Computed values

DFT-PBEsol predicts that Cu2MnTiTe4 in I-42m (at 4 GPa) has a net magnetic moment of 0.62 μB/atom. DFT-PBEsol gives Ru5Pt in Pmmn a volume of 13.6 Å³/atom.